Co4Fe5Ge(100) in #12, 5.7 Å thick film by DFT (r2SCAN) -> average distance from each atom to its closest neighbor 2.387 Å, height difference between the highest and lowest nuclei in the film 4.514 Å, min. internuclear distance 2.363 Å
ScGe2BiTe5 in #160 by DFT (LDA) -> formation energy per atom -0.41 eV atom⁻¹
CoRu3Sc2 in #166, point defect Fe(Co), substitution level 1/4 by DFT-PBEsol -> substitution energy E_sub 0.12 eV
ordered Si0.5Sn0.5 in #69, point defect Sn(Si) (q = 0), in the silicon-rich limit, using a cell of 48 atoms by optB86b-vdW (remark: doubtful: it includes the strain energy of another functional's geometry) -> E_form -0.60 eV
NbScSr2O6 in #12, point defect v(Sr) (q = 0), 30-atom supercell, referenced to the pure elements by DFT (r2SCAN) -> E_form 9.69 eV
Cd2Au6Mn in #12 by PET-OMat-S (machine-learned potential) (remark: not the ground state) -> K0 106 GPa
AlAg2(100) in #129, 10.0 Å thick film by DFT (r2SCAN) (remark: doubtful) -> electronic DOS in a window of about ±0.2 eV centered on the Fermi energy 0.334 states/eV per atom
AgAlSe2 in R-3m, (11-20) surface, 3.7 Å film by SCAN -> VBM depth below vacuum 6.16 eV